Computed values

When a Zn atom (bonded to 4 O; 3.06 Å from the defect) at an O vacancy holding two H (charge 0; as two H on metals; the missing O was bonded to 1 Ga and 3 Zn; nearest metals Zn at 1.9 Å, Zn at 2.0 Å, Zn at 2.5 Å, Ga at 3.2 Å and Zn at 3.3 Å) in amorphous In-Ga-Zn oxide (In:Ga:Zn = 2:1:3) is calculated with r2SCAN (remark: not checked against measurements; a learned potential made the glass; with the core hole its sign may differ), the initial-state ΔBE(Zn 1s) vs. the Zn mean in the defect-free film is -0.15 eV and the Zn 1s binding energy shift in the initial-state approximation, relative to the same atom without the defect is 0.09 eV.
When a Zn atom (bonded to 4 O; 3.70 Å from the defect) (the lower in shift of 2 such) at an O vacancy with one H 2.3 Å away (charge -1; as H on metal; the missing O was bonded to 1 In and 4 Zn; the metals nearest to the vacant site are Zn at 1.5 Å, Zn at 1.7 Å, Zn at 2.0 Å, Zn at 2.4 Å and In at 2.4 Å) in amorphous In-Zn oxide (In:Zn = 1:5) is calculated with r2SCAN (remark: not checked against measurements; a learned potential made the glass; it may ionize in a larger cell; metals trap two of the electrons, and in HSE06 such forms are almost never as stable as charge +1; without the cell's charged background, about 0.2 eV higher per unit of positive charge; with the core hole its sign may differ), the initial-state ΔBE(Zn 1s) vs. the Zn mean in the defect-free film is 0.07 eV and the Zn 1s binding energy shift in the initial-state approximation, relative to the same atom without the defect is 0.02 eV.
When a Zn atom (bonded to 4 O; to 5 O without the defect; 3.97 Å from the defect) at an O vacancy holding two H (charge +2; as one H on metal and a hydroxyl; the missing O was bonded to 2 In and 1 Ga; nearest metals Ga at 1.7 Å, In at 2.3 Å, In at 2.9 Å, In at 3.3 Å and Zn at 3.4 Å) in a-InGaZnO (In:Ga:Zn = 3:1:1) is calculated with r2SCAN (remark: not checked against measurements; a learned potential made the glass; includes a lasting rearrangement of the glass; without the cell's charged background, about 0.2 eV higher per unit of positive charge; with the core hole its sign may differ), the initial-state ΔBE(Zn 1s) vs. the Zn mean in the defect-free film is -0.21 eV and the Zn 1s binding energy shift in the initial-state approximation, relative to the same atom without the defect is 0.14 eV.
We ran r2SCAN on a Zn atom (bonded to 4 O; to 5 O without the defect; 2.84 Å from the defect) at interstitial H (charge -1; as H on metal; nearest metals Zn at 1.7 Å, In at 1.9 Å, Zn at 2.8 Å, Zn at 3.0 Å and Zn at 3.4 Å) in amorphous In-Zn-O with In:Zn = 2:1 (remark: not checked against measurements; a learned potential made the glass; usually not the lowest form at this charge; includes a lasting rearrangement of the glass; without the cell's charged background, about 0.2 eV higher per unit of positive charge; with the core hole its sign may differ) and found that its initial-state ΔBE(Zn 1s) vs. the Zn mean in the defect-free film is -0.06 eV and its Zn 1s binding energy shift in the initial-state approximation, relative to the same atom without the defect is 0.43 eV.
When a Zn atom (bonded to 4 O; 2.46 Å from the defect) at an O vacancy holding two H (charge +2; as one H on metal and a hydroxyl; the missing O was bonded to 1 Ga and 3 Zn; nearest metals Ga at 1.8 Å, Zn at 1.9 Å, Zn at 2.5 Å, Ga at 3.2 Å and Zn at 3.2 Å) in amorphous Ga-Zn-O with Ga:Zn = 1:5 is calculated with r2SCAN (remark: not checked against measurements; a learned potential made the glass; without the cell's charged background, about 0.2 eV higher per unit of positive charge; with the core hole its sign may differ), the initial-state ΔBE(Zn 1s) vs. the Zn mean in the defect-free film is 0.43 eV and the Zn 1s binding energy shift in the initial-state approximation, relative to the same atom without the defect is 0.66 eV.
We ran r2SCAN on a Zn atom (bonded to 6 O; to 5 O without the defect; 2.46 Å from the defect) at interstitial H (charge -1; as a hydroxyl; nearest metals Zn at 2.2 Å, Zn at 2.5 Å, Ga at 2.7 Å, Ga at 2.8 Å and Ga at 3.0 Å) in amorphous Ga-Zn-O with Ga:Zn = 1:1 (remark: not checked against measurements; a learned potential made the glass; metals trap two of the electrons; without the cell's charged background, about 0.2 eV higher per unit of positive charge; with the core hole its sign may differ) and found that its initial-state ΔBE(Zn 1s) vs. the Zn mean in the defect-free film is -0.60 eV and its Zn 1s binding energy shift in the initial-state approximation, relative to the same atom without the defect is -0.63 eV.
We ran r2SCAN on a Zn atom (bonded to 4 O; 2.97 Å from the defect) at interstitial H (charge -1; as a hydroxyl; nearest metals Zn at 2.2 Å, Zn at 2.4 Å, Ga at 2.4 Å, Zn at 2.7 Å and Zn at 2.8 Å) in a-InGaZnO (In:Ga:Zn = 1:3:6) (remark: not checked against measurements; a learned potential made the glass; metals trap two of the electrons, and in HSE06 such forms are almost never as stable as charge +1; includes a lasting rearrangement of the glass; without the cell's charged background, about 0.2 eV higher per unit of positive charge; with the core hole its sign may differ) and found that its initial-state ΔBE(Zn 1s) vs. the Zn mean in the defect-free film is -0.15 eV and its Zn 1s binding energy shift in the initial-state approximation, relative to the same atom without the defect is -0.37 eV.
We ran r2SCAN on a Zn atom (with a share of the trapped electrons; neighbours O at 1.92, 1.98 and 2.34 Å; nearest metal Zn at 2.51 Å; 1.62 Å from the defect) at an O vacancy (charge 0; the missing O was bonded to 2 In and 2 Zn; nearest metals Zn at 1.5 Å, Zn at 1.6 Å, In at 2.3 Å, In at 2.6 Å and Zn at 2.9 Å) in amorphous In-Zn oxide (In:Zn = 1:2) (remark: not checked against measurements; a learned potential made the glass; with the core hole its sign may differ) and found that its initial-state ΔBE(Zn 1s) vs. the Zn mean in the defect-free film is 0.86 eV and its Zn 1s binding energy shift in the initial-state approximation, relative to the same atom without the defect is 0.85 eV.